DFT results

DFT (PBEsol) gives anatase TiO2 ((110) in-plane biaxial strain of +4.5%) a strain energy per atom of 28.90 meV atom⁻¹ and a mean biaxial stress (tension positive) of 9.167 GPa. PET-OMAD-S (machine-learned potential) gives ordered ZnS0.5Se0.5 (space group P-4m2) ((001) in-plane biaxial strain of +3%) a strain energy per atom of 9.396 meV atom⁻¹ and a mean biaxial stress (tension positive) of 2.335 GPa. r2SCAN meta-GGA predicts that ordered Ga0.5Al0.5N (space group P4/mmm) ([001] axis strained uniaxially by -1%) has a strain energy per atom of 0.900 meV atom⁻¹ and a σ (uniaxial, tension positive) of -3.154 GPa. SevenNet-0 (machine-learned potential) predicts that antifluorite Rb2Se (space group Fm-3m) ((001) in-plane biaxial strain of +0.75%) has a strain energy per atom of 0.402 meV atom⁻¹ and a mean biaxial stress (tension positive) of 0.191 GPa. DFT (PBE) predicts that ZnTe (space group F-43m) (+1.5% biaxial strain in the (001) plane) has a strain energy per atom of 2.309 meV atom⁻¹ and a mean biaxial stress (tension positive) of 0.869 GPa. rigid-ion Morse (force field) gives ordered Mg0.5Zn0.5O (space group P3m1) (+1.5% (0001) biaxial strain, out-of-plane dimension fixed) a strain energy per atom of 5.057 meV atom⁻¹ and a mean biaxial stress (tension positive) of 4.402 GPa. MACE-MPA-0 (machine-learned potential) gives B2 RuTi ((001) in-plane biaxial strain of +1%) a strain energy per atom of 4.157 meV atom⁻¹ and a mean biaxial stress (tension positive) of 4.522 GPa. PET-OMAD-S (machine-learned potential) predicts that Nb2AlC MAX phase (space group P63/mmc) (+1.2% uniaxial strain along [0001]) has a strain energy per atom of 1.458 meV atom⁻¹ and a σ (uniaxial, tension positive) of 2.765 GPa. DFT (PBEsol) predicts that α-AlF3 (+3% (0001) biaxial strain, out-of-plane dimension fixed) has a strain energy per atom of 1.903 meV atom⁻¹ and a mean biaxial stress (tension positive) of 1.675 GPa. PET-MAD-S 1.6 (machine-learned potential) predicts that wurtzite InN (space group P63mc) (+1.2% uniaxial strain along [11-20]) has a strain energy per atom of 0.997 meV atom⁻¹ and a σ (uniaxial, tension positive) of 1.758 GPa. PET-OMat-S (machine-learned potential) predicts that B2 AlCo (space group Pm-3m) ((001) in-plane biaxial strain of -1.6%) has a strain energy per atom of 4.554 meV atom⁻¹ and a mean biaxial stress (tension positive) of -3.888 GPa. PET-MAD-S 1.6 (machine-learned potential) predicts that rhombohedral Al4C3 ((0001) in-plane biaxial strain of +1%) has a strain energy per atom of 2.748 meV atom⁻¹ and a mean biaxial stress (tension positive) of 3.804 GPa. PET-MAD-S 1.6 (machine-learned potential) gives rock-salt CdO ([111] axis strained uniaxially by +1.6%) a strain energy per atom of 1.522 meV atom⁻¹ and a σ (uniaxial, tension positive) of 2.393 GPa. DFT-LDA gives AlBN2 (space group P-4m2) ((001) in-plane biaxial strain of +1.5%) a strain energy per atom of 5.612 meV atom⁻¹ and a mean biaxial stress (tension positive) of 7.404 GPa. vdW-DF-cx gives BN (space group Fmm2) ((010) in-plane biaxial strain of +0.5%) a strain energy per atom of 1.504 meV atom⁻¹ and a mean biaxial stress (tension positive) of 5.389 GPa. MACE-MPA-0 (machine-learned potential) predicts that hexagonal close-packed Y (+1.5% (11-20) biaxial strain, out-of-plane dimension fixed) has a strain energy per atom of 4.669 meV atom⁻¹ and a mean biaxial stress (tension positive) of 1.476 GPa. PBEsol+D3(BJ) gives 1T-SnSSe (+3% (0001) biaxial strain, out-of-plane dimension fixed) a strain energy per atom of 18.66 meV atom⁻¹ and a mean biaxial stress (tension positive) of 4.224 GPa. DFT (PBEsol) gives Ga2Y (space group P6/mmm) ((0001) in-plane biaxial strain of +1.2%) (remark: doubtful) a strain energy per atom of 3.956 meV atom⁻¹. MEAM (force field) gives Pd (space group Fm-3m) ([001] axis strained uniaxially by +2.4%) a strain energy per atom of 2.256 meV atom⁻¹ and a σ (uniaxial, tension positive) of 2.115 GPa. Stillinger-Weber (force field) gives zinc-blende ZnSe (+3% (110) biaxial strain, out-of-plane dimension fixed) a strain energy per atom of 19.05 meV atom⁻¹ and a mean biaxial stress (tension positive) of 4.421 GPa. rSCAN predicts that antifluorite Mg2Si (+2.4% [111] uniaxial strain, lateral dimensions fixed) has a strain energy per atom of 4.523 meV atom⁻¹ and a σ (uniaxial, tension positive) of 2.786 GPa. PET-OMAD-S (machine-learned potential) predicts that B1 ZrC ((001) in-plane biaxial strain of +1.5%) has a strain energy per atom of 9.541 meV atom⁻¹ and a mean biaxial stress (tension positive) of 7.814 GPa. MS2 gives zinc-blende BeS (space group F-43m) (+1.5% uniaxial strain along [111]) a strain energy per atom of 1.998 meV atom⁻¹ and a σ (uniaxial, tension positive) of 3.071 GPa. DFT (PBEsol) predicts that KF (space group Fm-3m) (-1% biaxial strain in the (001) plane) has a strain energy per atom of 1.358 meV atom⁻¹ and a mean biaxial stress (tension positive) of -0.869 GPa. r2SCAN meta-GGA gives GaAlP2 (space group P3m1) (+2% biaxial strain in the (0001) plane, other dimensions held) a strain energy per atom of 11.04 meV atom⁻¹ and a mean biaxial stress (tension positive) of 4.150 GPa. DFT (PBEsol) gives sphalerite-type CdSe ((001) in-plane biaxial strain of +0.8%) a strain energy per atom of 0.382 meV atom⁻¹ and a mean biaxial stress (tension positive) of 0.338 GPa. MACE-MPA-0 (machine-learned potential) gives AlB2N2P (space group P3m1) ((0001) in-plane biaxial strain of -3%) a strain energy per atom of 22.26 meV atom⁻¹ and a mean biaxial stress (tension positive) of -12.74 GPa. MACE-MPA-0 (machine-learned potential) predicts that ZnBeSeTe (space group R3m) ([0001] axis strained uniaxially by +1%) has a strain energy per atom of 0.813 meV atom⁻¹ and a σ (uniaxial, tension positive) of 1.114 GPa. MEAM (force field) gives wurtzite AlN ((0001) in-plane biaxial strain of +2%) a strain energy per atom of 8.404 meV atom⁻¹ and a mean biaxial stress (tension positive) of 5.890 GPa. DFT (PBEsol) predicts that PtS (space group P4_2/mmc) (+1% [001] uniaxial strain, lateral dimensions fixed) has a strain energy per atom of 1.568 meV atom⁻¹ and a σ (uniaxial, tension positive) of 3.232 GPa. PET-OMAD-S (machine-learned potential) predicts that Cu3Au-type Ir3Hf ((001) in-plane biaxial strain of +1.2%) has a strain energy per atom of 5.529 meV atom⁻¹ and a mean biaxial stress (tension positive) of 4.729 GPa. r2SCAN meta-GGA gives AlBP2 (space group P3m1) ([1-100] axis strained uniaxially by +3%) a strain energy per atom of 8.084 meV atom⁻¹ and a σ (uniaxial, tension positive) of 5.330 GPa.